Computed values

compound	symmetry	method	result
trigonal CsYGeBr6	#149	r2SCAN+rVV10	calculated electronic band gap 3.9 eV
monoclinic Mg7In3	#12	DFT (r2SCAN)	Fermi-level density of states 0.38 per eV per atom